{"compound": "monoclinic HfO2(001) hydroxylated to 7.6 bridged OH groups/nm²", "system": "surface O atom (bonded to 2 Hf, and to Hf of the adsorbate; 0.6 Å below the adsorbate-free surface's top heavy atom; one of 2 alike) beside the adsorbed product of the step O-Hf(C5H5)(NMe2)2* + H2O → O-Hf(C5H5)(NMe2)(OH)* + HNMe2 (earlier: HfCp(NMe2)3 binds at O-H and loses NMe2 as HNMe2), coverage 0.95 per nm²", "method": "r²SCAN ΔSCF on r²SCAN+rVV10 geometries", "remark": "its lab check passed, but had no case like this; the product may have lower forms", "core-level O 1s binding energy (from the vacuum level of the adsorbate-free surface, calibrated to one measured line) [eV]": 535.02, "core-level O 1s binding-energy shift (relative to the substrate's own line) [eV]": -0.28, "initial-state part of the O 1s shift (relative to the substrate's own line) [eV]": -0.29, "final-state (screening) part of the O 1s shift (relative to the substrate's own line) [eV]": 0.01}